Calculated properties

Calculations on the short-circuited Pt/BaTiO$_3$/Pt heterostructure (tetragonal P4mm film, all layers (001)-oriented) (17 cation planes thick, ending in BaO, fcc Pt strained to fit the film, abrupt single-domain model, with Pb in place of all the outermost cations at its top interface, at the top electrode) with PBEsol with a finer k-mesh on r2SCAN+rVV10 geometries (remark: the same calculation in r2SCAN+rVV10 missed its lab check; includes any change in the interface's bonding) yield an electron barrier change ΔΦ$_n$ upon polarization switching (away from the electrode minus toward it) of 0.26 eV.
Calculations on gaseous HfCl4(thf) (name: tetrachloro(tetrahydrofuran)hafnium) with G0W0@ωB97X-D3(BJ)//ωB97X-D3(BJ) (remark: not checked against measurements) yield a binding energy of occupied level 1 counted down from the HOMO, degenerate levels counted once of 11.0 eV, a binding energy of occupied level 2 counted down from the HOMO, degenerate levels counted once of 11.4 eV, a binding energy of occupied level 3 counted down from the HOMO, degenerate levels counted once of 11.6 eV, a binding energy of occupied level 4 counted down from the HOMO, degenerate levels counted once of 11.7 eV, a binding energy of occupied level 5 counted down from the HOMO, degenerate levels counted once of 12.0 eV and a binding energy of occupied level 6 counted down from the HOMO, degenerate levels counted once of 12.4 eV.
With DFT (r2SCAN), we obtain for an O atom (bonded to 3 In and 1 Zn; 3.87 Å from the defect) at interstitial H (charge -1; as H on metal; nearest metals In at 1.8 Å, Zn at 1.9 Å, In at 2.8 Å, Zn at 2.9 Å and In at 2.9 Å) in a-InZnO (In:Zn = 5:1) (remark: such values missed their lab check; a learned potential made the glass; usually not the lowest form at this charge) a C_Q(¹⁷O) of 1.62 MHz and an EFG asymmetry parameter η of 0.52.
With transition-state theory on HSE06-D3(BJ)//r2SCAN+rVV10 with a ωB97M-V cluster correction, we obtain for the etch step (*O)SiF3 + HCl(g) → *OH + SiClF3(g) (HCl breaking the last Si-O back bond; once the site has reacted with 2 HF) on α-quartz SiO$_2$(10-10) with 7.6 vicinal silanols per nm² (1.31 nm² surface cell) (remark: r2SCAN+rVV10 missed its lab check on barriers; a higher saddle may lie on the way) a log10(r/s⁻¹) for barrier crossing per vacant site from the gas at 1 Torr and 25 °C of -17.3, a log10(r/s⁻¹) for barrier crossing per vacant site from the gas at 1 Torr and 250 °C of -9.1, a log10(r/s⁻¹) for barrier crossing per vacant site from the gas at 1 Torr and 600 °C of -4.7, a log10 k (k in s⁻¹, reaction from the adsorbed state, 25 °C) of -13.0, a log10 k (k in s⁻¹, reaction from the adsorbed state, 250 °C) of -2.4 and a log10 k (k in s⁻¹, reaction from the adsorbed state, 600 °C) of 3.2.